When LiNbO2 (P63/mmc) (gap: HSE06) is calculated with the Bethe-Salpeter equation (on r²SCAN's bands), the binding energy of the lowest singlet exciton by the Bethe-Salpeter equation is 0.181 eV, the height of the first bright exciton above the lowest singlet is 0.000 meV, the separation of the lowest singlet from the first that isn't dark is 0.000 meV, the total oscillator strength of the first bright exciton is 1.98 per nm³, the best-polarised oscillator strength of the first bright exciton is 3.0 per nm³ and the height of the lowest singlet exciton above the lowest triplet is 57.4 meV.
We ran the Bethe-Salpeter equation (on r²SCAN's bands) on AlB3O9Sr3 (R-3) and found that its binding energy of the lowest singlet exciton by the Bethe-Salpeter equation is 1.395 eV, its height of the first bright exciton above the lowest singlet is 785 meV, its separation of the lowest singlet from the first that isn't dark is 6 meV, its total oscillator strength of the first bright exciton is 0.18 per nm³, its best-polarised oscillator strength of the first bright exciton is 0.5 per nm³ and its height of the lowest singlet exciton above the lowest triplet is 154.2 meV.
When indium orthoarsenate (InAsO4) (Pnma) is calculated with the Bethe-Salpeter equation (on r²SCAN's bands), the binding energy of the lowest singlet exciton by the Bethe-Salpeter equation is 0.458 eV, the height of the first bright exciton above the lowest singlet is 62 meV, the separation of the lowest singlet from the first that isn't dark is 0.000 meV, the total oscillator strength of the first bright exciton is 0.20 per nm³ and the best-polarised oscillator strength of the first bright exciton is 0.6 per nm³.
When Al8CuLi7O16 (R-3m) is calculated with the Bethe-Salpeter equation (on r²SCAN's bands), the binding energy of the lowest singlet exciton by the Bethe-Salpeter equation is 1.997 eV and the height of the lowest singlet exciton above the lowest triplet is 402.4 meV.
We ran the Bethe-Salpeter equation (on r²SCAN's bands) on Zn8Ge3SiO16 (P-4m2) (gap: HSE06) and found that its binding energy of the lowest singlet exciton by the Bethe-Salpeter equation is 0.227 eV.
When bismuth orthoborate (BiBO3) (P213) is calculated with the Bethe-Salpeter equation (on r²SCAN's bands), the binding energy of the lowest singlet exciton by the Bethe-Salpeter equation is 1.528 eV, the height of the first bright exciton above the lowest singlet is 0.000 meV, the separation of the lowest singlet from the first that isn't dark is 0.000 meV, the total oscillator strength of the first bright exciton is 6.17 per nm³, the best-polarised oscillator strength of the first bright exciton is 6.2 per nm³ and the height of the lowest singlet exciton above the lowest triplet is 496.8 meV.
We ran the Bethe-Salpeter equation (on r²SCAN's bands) on Mg3ZnO4 (Cm) and found that its binding energy of the lowest singlet exciton by the Bethe-Salpeter equation is 0.431 eV and its separation of the lowest singlet from the first that isn't dark is 431 meV.
When Ge16O47SeTi8 (P1) is calculated with the Bethe-Salpeter equation (on r²SCAN's bands), the binding energy of the lowest singlet exciton by the Bethe-Salpeter equation is 0.862 eV and the height of the lowest singlet exciton above the lowest triplet is 70.2 meV.
We ran the Bethe-Salpeter equation (on r²SCAN's bands) on Mg11InSe8S4 (P1) and found that its binding energy of the lowest singlet exciton by the Bethe-Salpeter equation is 0.378 eV and its height of the lowest singlet exciton above the lowest triplet is 47.5 meV.
When Ca2MgTe3 (C2/m) is calculated with the Bethe-Salpeter equation (on r²SCAN's bands), the binding energy of the lowest singlet exciton by the Bethe-Salpeter equation is 0.198 eV.
When beta-carborundum (gap: HSE06) is calculated with the Bethe-Salpeter equation (on r²SCAN's bands), the binding energy of the lowest singlet exciton by the Bethe-Salpeter equation is 0.115 eV, the height of the first bright exciton above the lowest singlet is 4 meV, the separation of the lowest singlet from the first that isn't dark is 4 meV, the total oscillator strength of the first bright exciton is 3.63 per nm³ and the best-polarised oscillator strength of the first bright exciton is 3.6 per nm³. Measurements on it find an exciton binding energy of 0.027 eV (3C, 2 K, wavelength-modulated absorption).
When Hf22MgN16O24U (P1) is calculated with the Bethe-Salpeter equation (on r²SCAN's bands), the binding energy of the lowest singlet exciton by the Bethe-Salpeter equation is 0.536 eV and the height of the lowest singlet exciton above the lowest triplet is 664.2 meV.
When BaClF4H6N3Zn3 (P1) is calculated with the Bethe-Salpeter equation (on r²SCAN's bands), the binding energy of the lowest singlet exciton by the Bethe-Salpeter equation is 0.828 eV, the height of the first bright exciton above the lowest singlet is 0.000 meV, the separation of the lowest singlet from the first that isn't dark is 0.000 meV, the total oscillator strength of the first bright exciton is 0.63 per nm³, the best-polarised oscillator strength of the first bright exciton is 1.9 per nm³ and the height of the lowest singlet exciton above the lowest triplet is 313.2 meV.
We ran the Bethe-Salpeter equation (on r²SCAN's bands) on CaFN3Th2 (R-3m) (gap: HSE06) and found that its binding energy of the lowest singlet exciton by the Bethe-Salpeter equation is 0.345 eV, its height of the first bright exciton above the lowest singlet is 327 meV, its separation of the lowest singlet from the first that isn't dark is 43 meV and its height of the lowest singlet exciton above the lowest triplet is 28.7 meV.
When Ba3O19V6 (P1) (gap: G0W0) is calculated with the Bethe-Salpeter equation (on r²SCAN's bands), the binding energy of the lowest singlet exciton by the Bethe-Salpeter equation is 2.075 eV, the separation of the lowest singlet from the first that isn't dark is 1257 meV and the height of the lowest singlet exciton above the lowest triplet is 158.0 meV.
When Be3N4W (P63mc) (gap: G0W0) is calculated with the Bethe-Salpeter equation (on r²SCAN's bands), the binding energy of the lowest singlet exciton by the Bethe-Salpeter equation is 0.562 eV, the height of the first bright exciton above the lowest singlet is 250 meV, the separation of the lowest singlet from the first that isn't dark is 138 meV, the total oscillator strength of the first bright exciton is 0.38 per nm³, the best-polarised oscillator strength of the first bright exciton is 0.6 per nm³ and the height of the lowest singlet exciton above the lowest triplet is 115.9 meV.
When Cs2F6GaIn (Fm-3m) (gap: HSE06) is calculated with the Bethe-Salpeter equation (on r²SCAN's bands), the binding energy of the lowest singlet exciton by the Bethe-Salpeter equation is 1.115 eV, the height of the first bright exciton above the lowest singlet is 0.000 meV, the separation of the lowest singlet from the first that isn't dark is 0.000 meV, the total oscillator strength of the first bright exciton is 12.89 per nm³, the best-polarised oscillator strength of the first bright exciton is 12.9 per nm³ and the height of the lowest singlet exciton above the lowest triplet is 1550.0 meV.
When Ca3SbBO3 (P63/mmc) (gap: HSE06) is calculated with the Bethe-Salpeter equation (on r²SCAN's bands), the binding energy of the lowest singlet exciton by the Bethe-Salpeter equation is 0.619 eV, the height of the first bright exciton above the lowest singlet is 139 meV, the separation of the lowest singlet from the first that isn't dark is 139 meV, the total oscillator strength of the first bright exciton is 4.07 per nm³, the best-polarised oscillator strength of the first bright exciton is 6.1 per nm³ and the height of the lowest singlet exciton above the lowest triplet is 113.0 meV.
We ran the Bethe-Salpeter equation (on r²SCAN's bands) on AsGeInO6 (P-31c) and found that its binding energy of the lowest singlet exciton by the Bethe-Salpeter equation is 0.235 eV, its height of the first bright exciton above the lowest singlet is 0.000 meV, its separation of the lowest singlet from the first that isn't dark is 0.000 meV, its total oscillator strength of the first bright exciton is 0.23 per nm³, its best-polarised oscillator strength of the first bright exciton is 0.7 per nm³ and its height of the lowest singlet exciton above the lowest triplet is 24.7 meV.
When BIBO (BiB3O6) (C2) (gap: HSE06) is calculated with the Bethe-Salpeter equation (on r²SCAN's bands), the binding energy of the lowest singlet exciton by the Bethe-Salpeter equation is 0.843 eV, the height of the first bright exciton above the lowest singlet is 0.000 meV, the separation of the lowest singlet from the first that isn't dark is 0.000 meV, the total oscillator strength of the first bright exciton is 2.04 per nm³, the best-polarised oscillator strength of the first bright exciton is 6.1 per nm³ and the height of the lowest singlet exciton above the lowest triplet is 621.5 meV.
When wolframite-type scandium orthotantalate (gap: G0W0) is calculated with the Bethe-Salpeter equation (on r²SCAN's bands), the binding energy of the lowest singlet exciton by the Bethe-Salpeter equation is 0.868 eV, the height of the first bright exciton above the lowest singlet is 103 meV, the separation of the lowest singlet from the first that isn't dark is 103 meV and the height of the lowest singlet exciton above the lowest triplet is 107.1 meV.
We ran the Bethe-Salpeter equation (on r²SCAN's bands) on Na23AuSi12O36 (P1) and found that its binding energy of the lowest singlet exciton by the Bethe-Salpeter equation is 1.961 eV and its height of the lowest singlet exciton above the lowest triplet is 769.9 meV.
When rocksalt strontium monoxide (gap: HSE06) is calculated with the Bethe-Salpeter equation (on r²SCAN's bands), the binding energy of the lowest singlet exciton by the Bethe-Salpeter equation is 0.521 eV, the height of the first bright exciton above the lowest singlet is 7 meV, the separation of the lowest singlet from the first that isn't dark is 7 meV, the total oscillator strength of the first bright exciton is 4.57 per nm³, the best-polarised oscillator strength of the first bright exciton is 4.6 per nm³ and the height of the lowest singlet exciton above the lowest triplet is 45.9 meV.